## SiO2(101) (α-cristobalite, single SiOH: 4.9 nm⁻²), C atom (bonded to 3 C and Y; one of 3 alike) of intact adsorbed Y(EtCp)3, surface coverage 0.61 nm⁻²
PBEsol ΔSCF on r2SCAN+rVV10 geometries results
remark: its lab check passed, but had no case like this
C 1s core-level binding energy (CLBE, from the surface's pre-adsorption vacuum level, aligned to one measured peak): 289.15 eV

## non-crystalline In–Ga–Zn oxide with [In]:[Ga]:[Zn] = 1:2:1, O atom (bonded to 2 In and 1 Ga at 1.82 to 2.16 Å), quenched sample no. 7, free of defects
r2SCAN with semicore states results
remark: such values missed their lab check; a learned potential made the glass
electric quadrupole coupling constant C_Q of the O-17 nucleus: 5.34 MHz